Calculated properties

AuS2Sc [R-3m, #166], wavelength: 700, thickness: 2000, diameter: 50, bias: 3, gap: HSE06, bands: semilocal by a photodiode's simulation (drift-diffusion, with HSE06's gap and AMSET on r²SCAN's bands) → QE at 700 nm 0.00 %, η × f_3dB 0.00 GHz